r²SCAN+rVV10 gives Y2Mg2Si2Te in #166 a ΔE_f of -0.84 eV/atom.
r²SCAN, against HSE06's band edges gives nickel incorporated on the copper sublattice (NiCu) in Cs3LiCu2Te2S in #63 a donor ionization energy ΔE_D from the conduction band edge of 2.34 eV, a defect acceptor level above the valence band edge of 2.08 eV, a depth ΔE of the deepest defect level from the closer of E_c and E_v of 0.67 eV, a defect-related photoluminescence (PL) peak energy of 1.65 eV and a defect capture barrier E_b (classical) of 1.59 eV.
r2SCAN predicts that TaRhTe2 in #13 has a total magnetic moment per atom of 0.00 μB/atom.
r2SCAN gives La2BeO4 in #139 a density of 6.81 g/cm^3, an energy relative to competing phases of 146 meV per atom and an E_coh of 6.62 eV/atom.